compound, space group, theory, remark, result
CaCu4In, F-43m, DFT-PBEsol, -, density 7.48 g/cm³; energy above competing phases -2 meV/atom; states at Fermi level 0.46 per eV per atom
luzonite-type InGa3P4, P-43m, hybrid DFT (HSE06), -, formation energy -0.45 eV per atom
Sb3Sn3Zr10, P-62m, DFT (r2SCAN), -, density 7.49 g/cm³; energy above competing phases 10 meV/atom; cohesive energy 5.36 eV/atom; states at Fermi level 0.61 per eV per atom
GeO3Ti, R-3, HSE06+D3, with a line 92% as strong at 270 cm⁻¹, frequency of the strongest infrared line in HSE06 423 cm⁻¹